| Crystal | System | Theory | Remark | ¹⁷O quadrupole coupling C_Q (eQV_zz/h) [MHz] |
|---|---|---|---|---|
| amorphous In-Zn oxide (In:Zn = 5:1) | O atom (bonded to 4 In at 2.12 to 2.29 Å), defect-free, quenched sample 1 | r2SCAN with semicore states | such values missed their lab check; a learned potential made the glass | 2.11 |